Task: estimate the DFT-r2SCAN result for a Hf3AlC(010) slab (space group Cmcm).
Answer: surface energy σ 2.09 J/m²

Task: estimate the DFT-r2SCAN result for a Mn3FeCo4(001) slab (space group P4/mmm).
Answer: surface energy σ 2.40 J/m²

Q: What does DFT-r2SCAN give for a RbFe2Te3(110) slab (space group Cmcm)?
A: The surface energy σ is 0.12 J/m².

Task: estimate the DFT-r2SCAN result for a θ-copper dialuminide(101) slab.
Answer: surface energy σ 1.22 J/m²

Task: estimate the DFT-r2SCAN result for a Hf4GaC2(011) slab (space group Cmcm).
Answer: surface energy σ 2.32 J/m²

Task: estimate the DFT-r2SCAN result for the (110) surface of TcCoIn (space group I4mm).
Answer: surface energy σ 1.51 J/m²

Task: estimate the DFT-r2SCAN result for a Ti5N2(112) slab (space group C2/c).
Answer: surface energy σ 2.27 J/m²

Task: estimate the DFT-r2SCAN result for a FeSbTe(010) slab (space group P21/c).
Answer: surface energy σ 0.65 J/m²

Task: estimate the DFT-r2SCAN result for a D03 Fe3Ga(331) slab.
Answer: surface energy σ 2.01 J/m²

Task: estimate the DFT-r2SCAN result for a BaPdO3(111) slab (space group Pm-3m) (remark: perhaps lowered by a distortion).
Answer: surface energy σ 0.93 J/m²

Task: estimate the DFT-r2SCAN result for a SrCu2S2(110) slab (space group I41/amd).
Answer: surface energy σ 0.47 J/m²

Task: estimate the DFT-r2SCAN result for a cubic VFeSb(110) slab.
Answer: surface energy σ 1.48 J/m²